| formula | case | method | remark | result |
|---|---|---|---|---|
| (CH3)3CNH2* → CH3C(CH2)(CH3)NH2* + H* on Rh(111) precovered with 7.9 CO/nm² | 1.01 nm² cell | RPBE//rev-vdW-DF2 | any barrier to entering the layer is left out | Ea,app (from the gas-phase reactant) 1.20 eV |
| α-cristobalite SiO2(101) surface with 4.9 single silanol groups per nm² | band of the O-H stretch of weakly hydrogen-bonded OH bonded to Si (one mode per cell) at the reacting site before the step Ge-O-H* + Hf(NMe2)4 → Ge-O-Hf(NMe2)3* + HNMe2 (earlier: GeCl4 binds at O-H and loses Cl as HCl, then H2O replaces the grafted group's Cl with OH, releasing HCl (three times)), 1.6 nm² cell | rev-vdW-DF2 | - | average length of the stretching bonds 0.976 Å |
| ligand dissociation step Mo(acac)2* → Mo(acac)* + acac* over Mo(111) | acac: acetylacetonate | optB88-vdW//rev-vdW-DF2 | the same calculation in rev-vdW-DF2 missed its lab check; an earlier saddle may be higher | intrinsic activation energy of the surface step, from the adsorbed reactant 0.21 eV |
| Si vacancy near the SiO2 interface with fully relaxed (001)-oriented Si0.5Ge0.5 | 8.9 Å into the Si0.5Ge0.5 from interface 2, at a site bonded to 2 Ge + 2 Si | hybrid DFT (HSE06) | one site in one model; one charge is only metastable; a nearby site is lower; a lower state of another sort isn't counted; this method missed its lab check | (-3/-4) charge transition level above the VBM of amorphous SiO2 5.55 eV; E_CBM(a-SiO2) − ε(-3/-4) 1.92 eV |